With r2SCAN, we obtain for La5PtGe2 (Pbam) a La 5d PDOS at E_F (states/eV/La atom) of 0.71, a La 4f PDOS at E_F (states/eV/La atom) of 0.068, a Pt 5d PDOS at E_F (states/eV/Pt atom) of 0.10, a Ge 4s PDOS at E_F (states/eV/Ge atom) of 0.005 and a Ge 4p PDOS at E_F (states/eV/Ge atom) of 0.15. With r2SCAN, we obtain for orthorhombic Sr2InSi (Amm2, orthorhombic) a shear elastic modulus of 28.2 GPa, an elastic modulus (E) of 67.6 GPa, a Poisson's ratio of 0.20, a ρ of 4.12 g/cm3, a bulk modulus of 37.2 GPa and an elastic anisotropy (universal index) of 0.12. With r²SCAN+U, we obtain for SrFe12O19 (P63/mmc) a bulk/shear modulus ratio of 2.44, a longitudinal sound velocity of 7.46 km s⁻¹, a shear wave velocity of 3.84 km s⁻¹, a Debye velocity of 4.30 km s⁻¹, a Debye characteristic temperature of 579 K and a κ_min of 1.7 W m-1 K-1. With r2SCAN, we obtain for tetragonal LiPaIr (P4/nmm, tetragonal) a reflectivity for light of wavelength 450 nm of 44 %, a reflectivity for light of wavelength 550 nm of 44 %, a reflectivity for light of wavelength 633 nm of 43 % and a reflectivity for light of wavelength 650 nm of 43 %. With r2SCAN, we obtain for Rh3PtGa2 (Pmc21) a Rh 4d PDOS at E_F (states/eV/Rh atom) of 0.91, a Pt 5d PDOS at E_F (states/eV/Pt atom) of 0.55, a Ga 4s PDOS at E_F (states/eV/Ga atom) of 0.036 and a Ga 4p PDOS at E_F (states/eV/Ga atom) of 0.15. With r2SCAN, we obtain for trigonal Sc2Rh12Si7 (P-3, trigonal) a distance between the nearest rhodium and silicon atoms of 2.34 angstrom and a distance between the nearest scandium and silicon atoms of 3.01 angstrom. Calculations on RaAg6F12 (R-3m) with r²SCAN shifted to the HSE06 gap yield a long-wavelength index of refraction of 4.20, an optical dielectric constant of 17.7, a zero-frequency electronic birefringence Δn(0) of 3.383, a birefringence Δn at 589 nm of 1.231, a direct optical absorption onset E_onset at 1 μm⁻¹ of 0.79 eV and a calculated absorption onset energy minus bandgap of 0.06 eV. Calculations on FePd5Cu2 (Fmm2) with r2SCAN yield a density of electronic states at ε_F of 0.55 per eV per atom. Calculations on tetragonal Hf4Co3Ru (I4/mmm, tetragonal) with r2SCAN yield a distance between the nearest hafnium and cobalt atoms of 2.75 angstrom and a distance between the nearest hafnium and ruthenium atoms of 2.77 angstrom. With HSE06, we obtain for triclinic Li3MgNi3O8 (P1, triclinic) a size of the largest magnetic moment inside any nickel atomic sphere of 0.89 μB. With r²SCAN+U, we obtain for trigonal FeTiRuO6 (P-31c, trigonal) an energy separation between the spin-up and spin-down valence band maxima of 0.62 eV and an opposite-spin CBM relative to the overall CBM of 0.85 eV. Calculations on La3Cu2Zn7 (R-3m) with r2SCAN yield a La 5d PDOS per atom integrated over occupied states of 2.9, a La 5d-band center vs. E_F (occupied states) of -1.89 eV, a La 4f PDOS per atom integrated over occupied states of 0.2, a La 4f-band center vs. E_F (occupied states) of -1.26 eV, a Cu 3d PDOS per atom integrated over occupied states of 9.8 and a Cu 3d-band center vs. E_F (occupied states) of -3.10 eV. Calculations on RbLiSnSe2 (C2/m) with r²SCAN+rVV10 yield an absolute value of the nuclear quadrupole coupling constant of lithium of 0.038 MHz, a frequency of the uppermost Li NQR line of 0.019 MHz, an electric field gradient (EFG) V_zz at tin nuclei of -12.4 ×10²¹ V/m² and a quadrupole asymmetry parameter for tin of 0.34. With r2SCAN, we obtain for LiAg2VS4 (I-42m) an atomic volume of 21.7 Å³/atom. Calculations on BaPtCuBi2 (P21/m) with r²SCAN+rVV10 yield a L* (CIELAB colour) of 71, an a* of -1, a colour coordinate b* of -1 and a chroma C* of 1. Calculations on monoclinic PIO4 (C2/c, monoclinic) with r2SCAN yield a hull distance of 0.0 meV per atom, a cohesive energy (E_coh) of 4.04 eV/atom, a ρ of 4.12 g/cm3 and a heat of formation with spin-orbit effects included of -1.377 eV/atom.